When those unreacted O-H bonds that were held in place (5 per cell) around the step O-SiMe3* + SiH2(NEt2)2 → O-SiH2(NEt2)* + SiMe3(NEt2) (earlier: SiMe3(NMe2) binds at O-H and loses NMe2 as HNMe2) on OH-terminated α-cristobalite SiO2(101) with 4.9 single Si-OH groups per nm² (slab model with a cell area of 1.6 nm²) is calculated with finite-field PBEsol (remark: not checked against measurements; the product may have lower forms; each bond is taken as a local mode), the total IR intensity of their stretching modes after the reaction step (electric field normal to the surface) is 19 km/mol.